First-principles data

r2SCAN+rVV10 run on C9H12N4O4S in P-1 finished: electron effective mass m* = 6.90 m₀
r2SCAN+rVV10 run on CoTiTe2 in Cmce finished: worst-axis resistivity scaling figure of merit ρ_0 × λ = 353 ×10⁻¹⁶ Ω m², spin polarisation of the current = 36 %